RuGa2 in Fddd, no. 70
functional: rev-vdW-DF2
remark: without LO-TO splitting
highest Γ-point phonon frequency: 290 cm-1